When Cd3 O2 Zn1 Zr8 (space group P1) is calculated with SevenNet-0 (machine-learned potential) (remark: doubtful: it relaxed to a cell whose proportions differ from the given one's by over 8%), the bulk elastic modulus is 73 GPa.